- wurtzite gallium nitride, Ge–Mn complex (GeGa–MnGa), charge 0, spin 5/2, about C1 symmetry, nucleus: Mn with 4 N at 2.06 to 2.11 Å, part of the defect and with the most spin: HSE06 (remark: transition-metal guests' couplings missed their lab check; the orbital term is left out, and may be large) isotropic part of the manganese-55 hyperfine interaction -107 MHz, axial hyperfine constant b(⁵⁵Mn) (A∥ = A$_{iso}$ + 2b) -0.91 MHz